Computed values

[PBEsol+DMFT] Mn2PdNi3 (space group P2/m): largest persistent d-electron local moment in the paramagnet = 3.658 Bohr magnetons, largest instantaneous d-shell moment m_inst = 3.793 Bohr magnetons
[PBEsol+DMFT] geikielite (magnesium titanate), Ca at the Mg position (Ca_Mg), 1 out of 14: largest persistent d-electron local moment in the paramagnet = 0.024 Bohr magnetons, largest instantaneous d-shell moment m_inst = 1.171 Bohr magnetons
[PBEsol+DMFT] Ca6NiSb2 (space group P-62m): largest persistent d-electron local moment in the paramagnet = 0.024 Bohr magnetons, largest instantaneous d-shell moment m_inst = 0.888 Bohr magnetons, QP mass enhancement = 1.026
[PBEsol+DMFT] full-Heusler AlCo2Mn, Sb at the Mn position (Sb_Mn), 1 out of 8: largest persistent d-electron local moment in the paramagnet = 3.296 Bohr magnetons, largest instantaneous d-shell moment m_inst = 3.505 Bohr magnetons
[PBEsol+DMFT] Cl2F2PdRb2 (space group Pmm2), neutral vacant F site (Va_F), 28-atom host supercell: largest persistent d-electron local moment in the paramagnet = 0.803 Bohr magnetons, largest instantaneous d-shell moment m_inst = 0.928 Bohr magnetons
[PBEsol+DMFT] FeMg2Rh4Zr (space group P4/mmm): largest persistent d-electron local moment in the paramagnet = 2.966 Bohr magnetons, largest instantaneous d-shell moment m_inst = 3.091 Bohr magnetons
[PBEsol+DMFT] BaGe2Ni (space group P2_1/m): largest persistent d-electron local moment in the paramagnet = 0.068 Bohr magnetons, largest instantaneous d-shell moment m_inst = 0.988 Bohr magnetons, QP mass enhancement = 1.137
[PBEsol+DMFT] O6V2W(001) surface (space group P4_2/mnm), film thickness 8.6 Å: largest persistent d-electron local moment in the paramagnet = 1.869 Bohr magnetons, largest instantaneous d-shell moment m_inst = 2.151 Bohr magnetons
[PBEsol+DMFT] AlFeIrNb(110) surface (space group F-43m), film thickness 8.6 Å: largest persistent d-electron local moment in the paramagnet = 1.595 Bohr magnetons, largest instantaneous d-shell moment m_inst = 2.265 Bohr magnetons, QP mass enhancement = 2.491
[PBEsol+DMFT] nickel (space group R-3m): largest persistent d-electron local moment in the paramagnet = 0.325 Bohr magnetons, largest instantaneous d-shell moment m_inst = 1.041 Bohr magnetons, QP mass enhancement = 2.244
[PBEsol+DMFT] Ca2Mn2NP2(010) surface (space group C2/m), film thickness 5.5 Å: largest persistent d-electron local moment in the paramagnet = 2.315 Bohr magnetons, largest instantaneous d-shell moment m_inst = 2.822 Bohr magnetons
[PBEsol+DMFT] RuRhCo (space group I4mm), neutral Ru vacancy, 27-atom cell: largest persistent d-electron local moment in the paramagnet = 0.812 Bohr magnetons, largest instantaneous d-shell moment m_inst = 1.692 Bohr magnetons
[PBEsol+DMFT] Pt3V, (001) thin film, ~9 Å thick ({0001} of the parent hexagonal lattice), outermost Pt replaced by Ni: largest persistent d-electron local moment in the paramagnet = 1.081 Bohr magnetons, largest instantaneous d-shell moment m_inst = 2.245 Bohr magnetons, QP mass enhancement = 1.717
[PBEsol+DMFT] Ca2O3V (space group C2/m), Cr at the vanadium position (Cr_V), 1 out of 8: largest persistent d-electron local moment in the paramagnet = 3.894 Bohr magnetons, largest instantaneous d-shell moment m_inst = 3.937 Bohr magnetons
[PBEsol+DMFT] thortveitite-type yttrium disilicate, Cr at the Si position (Cr_Si), 16.7% Cr doping: largest persistent d-electron local moment in the paramagnet = 1.875 Bohr magnetons, largest instantaneous d-shell moment m_inst = 2.232 Bohr magnetons
[PBEsol+DMFT] Co4PSi3Y2 (space group P4mm), neutral vacant Si site (Va_Si) (site 3 of 3), 40-atom host supercell: largest persistent d-electron local moment in the paramagnet = 0.274 Bohr magnetons, largest instantaneous d-shell moment m_inst = 1.391 Bohr magnetons
[PBEsol+DMFT] Al11Mn6Tl (space group C2/m), near configuration (remark: not the ground state): largest persistent d-electron local moment in the paramagnet = 2.293 Bohr magnetons, largest instantaneous d-shell moment m_inst = 2.796 Bohr magnetons
[PBEsol+DMFT] FeNi5 (space group P2/m): largest persistent d-electron local moment in the paramagnet = 2.524 Bohr magnetons, largest instantaneous d-shell moment m_inst = 2.749 Bohr magnetons
[PBEsol+DMFT] silicon (space group Ia-3), substitutional Co (Co_Si), 1 out of 64: largest persistent d-electron local moment in the paramagnet = 0.245 Bohr magnetons, largest instantaneous d-shell moment m_inst = 1.340 Bohr magnetons
[PBEsol+DMFT] CoLa2Ru3 (space group R-3m), neutral La on the Co site (La_Co), 24-atom host supercell: largest persistent d-electron local moment in the paramagnet = 0.503 Bohr magnetons, largest instantaneous d-shell moment m_inst = 1.566 Bohr magnetons
[PBEsol+DMFT] BaNb4O6 (space group P4/mmm), B substituting for O (6-fold site), 1 in 24: largest persistent d-electron local moment in the paramagnet = 0.151 Bohr magnetons, largest instantaneous d-shell moment m_inst = 1.557 Bohr magnetons
[PBEsol+DMFT] tetragonal NbRu: largest persistent d-electron local moment in the paramagnet = 0.141 Bohr magnetons, largest instantaneous d-shell moment m_inst = 1.722 Bohr magnetons, QP mass enhancement = 1.164
[PBEsol+DMFT] Al3CoIrNi (space group Amm2), neutral vacant Al site (Va_Al) (next to 6 Al, 2 Co, 2 Ir and 4 Ni), 24-atom host supercell: largest persistent d-electron local moment in the paramagnet = 0.304 Bohr magnetons, largest instantaneous d-shell moment m_inst = 1.378 Bohr magnetons
[PBEsol+DMFT] MnAl2 (space group Fddd): largest persistent d-electron local moment in the paramagnet = 1.110 Bohr magnetons, largest instantaneous d-shell moment m_inst = 2.206 Bohr magnetons, QP mass enhancement = 2.214
[PBEsol+DMFT] iron(II) molybdate (space group F-43m): largest persistent d-electron local moment in the paramagnet = 3.754 Bohr magnetons, largest instantaneous d-shell moment m_inst = 3.796 Bohr magnetons
[PBEsol+DMFT] MnAu12Ag3 (space group P4/mmm) (remark: doubtful: differences from other cells or methods may come from unequal k-meshes, smearings or other settings): largest persistent d-electron local moment in the paramagnet = 3.895 Bohr magnetons, largest instantaneous d-shell moment m_inst = 3.965 Bohr magnetons
[PBEsol+DMFT] Fe3Te8 (space group R-3): largest persistent d-electron local moment in the paramagnet = 1.062 Bohr magnetons, largest instantaneous d-shell moment m_inst = 1.915 Bohr magnetons
[PBEsol+DMFT] FeNi4Pt4(110) surface (space group I4/mmm), film thickness 11.1 Å: largest persistent d-electron local moment in the paramagnet = 2.781 Bohr magnetons, largest instantaneous d-shell moment m_inst = 2.958 Bohr magnetons
[PBEsol+DMFT] CoFePt2(100) surface (space group I4/mmm), film thickness 7.5 Å: largest persistent d-electron local moment in the paramagnet = 2.890 Bohr magnetons, largest instantaneous d-shell moment m_inst = 3.021 Bohr magnetons
[PBEsol+DMFT] Au2Pd5V(100) surface (space group I4/mmm), film thickness 3.9 Å: largest persistent d-electron local moment in the paramagnet = 1.104 Bohr magnetons, largest instantaneous d-shell moment m_inst = 2.049 Bohr magnetons, QP mass enhancement = 1.730
[PBEsol+DMFT] Fe2Ni3Pt3 (space group Pmmm), neutral vacant Ni site (Va_Ni) (site 3 of 3), 32-atom host supercell: largest persistent d-electron local moment in the paramagnet = 2.791 Bohr magnetons, largest instantaneous d-shell moment m_inst = 2.957 Bohr magnetons
[PBEsol+DMFT] F2NiS6 (space group C2/m), free-standing 2D crystal, 1 ML (remark: not the ground state): largest persistent d-electron local moment in the paramagnet = 1.896 Bohr magnetons, largest instantaneous d-shell moment m_inst = 1.931 Bohr magnetons